V_O-V_In in monoclinic InGaZnO₄ (P2/m, no. 10) (Ga and Zn ordered in rows, charge 0, spin 1/2, on the In site with 6 O at a mean 2.19 Å and the O site with 3 In and 1 Zn at a mean 2.12 Å, about Cs symmetry, nucleus: In with 6 O at 2.15 to 2.21 Å, 3.82 Å from the atom with the most spin) was studied in DD-PBE0 on HSE06 geometries, where its indium-115 quadrupole coupling constant eQV_zz/h equals 146 MHz and its spin density integrated over the atom's Voronoi cell equals 0.000 electrons.

Within HSE06, interstitial N in bixbyite In2O3 (Ia-3) (charge +1, spin 1, about C1 symmetry, nucleus: In with 5 O at 2.08 to 2.20 Å and 1 N at 2.25 Å, 2.25 Å from the atom with the most spin) is found to have an indium-115 quadrupole coupling constant eQV_zz/h of 163 MHz, an asymmetry parameter η of 0.30, a spin density integrated over the atom's Voronoi cell of 0.024 electrons, a PAW-sphere s spin population of the atom of 0.002 electrons, a p-orbital spin population in the atom's PAW sphere of 0.010 electrons and a d-orbital spin population in the atom's PAW sphere of 0.015 electrons.